Simulation summary

Q: What does r2SCAN+rVV10 give for SrKPTe4 (P21/m)?
A: The number of electrons in occupied 3p states per K atom is 6.0, the mean energy of the filled potassium 3p states measured from the valence band edge is -14.04 eV, the number of electrons in occupied 3p states per P atom is 3.2, the mean energy of the filled phosphorus 3p states measured from the valence band edge is -5.54 eV, the number of electrons in occupied 5s states per Te atom is 1.8 and the mean energy of the filled tellurium 5s states measured from the valence band edge is -10.29 eV.